## monoclinic PtAl (C2/m, no. 12)
PET-OMAD-S (machine-learned potential) results
energy relative to the P213 phase: 75.70 meV per atom

## B2 CoSi
RPA@PBEsol results
remark: doubtful: it includes the strain energy of another functional's geometry
energy relative to the P213 phase: 226.6 meV per atom